Calculated properties

the gas-phase dissociation WFCl2⁻ → WFCl + Cl⁻ / ωB97M-V//ωB97X-D3(BJ) (remark: not checked against measurements; includes a large, rough spin-orbit shift; a ground state's spin is unsure) / E_diss at 0 K 1.97 eV
the gas-phase dissociation InMe(NHtBu)⁻ → InMe⁻ + NHtBu / ωB97M-V//ωB97X-D3(BJ) (remark: not checked against measurements) / E_diss at 0 K 2.86 eV
OH⁻ + As(OH) fragmentation channel of gas-phase As(OH)₂⁻ / ωB97M-V//ωB97X-D3(BJ) (remark: not checked against measurements) / E_diss at 0 K 2.61 eV
gas-phase dissociation GeMeBr2⁺ → GeBr2⁺ + CH3 / ωB97M-V//ωB97X-D3(BJ) (remark: not checked against measurements) / E_diss at 0 K 3.44 eV
gas-phase reaction GeCl₂(NH₃)⁻ (weakly bound complex) → GeCl(NH₃) + Cl⁻ / ωB97M-V//ωB97X-D3(BJ) (remark: not checked against measurements) / E_diss at 0 K 1.44 eV
loss of NH₂ from gas-phase RuCl(NH₂)⁺ to form RuCl⁺ / ωB97M-V//ωB97X-D3(BJ) (remark: not checked against measurements) / E_diss at 0 K 2.69 eV
gas-phase elimination of an atomic chlorine anion from SnCl₃(OSiH₃)⁻ to leave SnCl₂(OSiH₃) / ωB97M-V//ωB97X-D3(BJ) (remark: not checked against measurements) / E_diss at 0 K 2.43 eV
gas-phase dissociation SnMe3Ph⁻ → SnMe3 + Ph⁻ / ωB97M-V//ωB97X-D3(BJ) (remark: not checked against measurements; the ion is at best metastable) / E_diss at 0 K 1.70 eV
gas-phase dissociation ZnH(hmds)⁺ → Zn(hmds) + H⁺, hmds: bis(trimethylsilyl)amido / ωB97M-V//ωB97X-D3(BJ) (remark: not checked against measurements) / E_diss at 0 K 8.91 eV
gas-phase dissociation FeCpCl(CO)2⁻ → FeCl(CO)2 + Cp⁻ / ωB97M-V//ωB97X-D3(BJ) (remark: not checked against measurements; a ground state's spin is unsure) / E_diss at 0 K 2.18 eV
the gas-phase dissociation Al(vinyl)Cl⁻ → AlCl⁻ + C2H3 / ωB97M-V//ωB97X-D3(BJ) (remark: not checked against measurements) / E_diss at 0 K 3.39 eV
gas-phase dissociation InMe2(CH2SiMe3)⁻ → InMe2 + CH2SiMe3⁻ / ωB97M-V//ωB97X-D3(BJ) (remark: not checked against measurements) / E_diss at 0 K 2.35 eV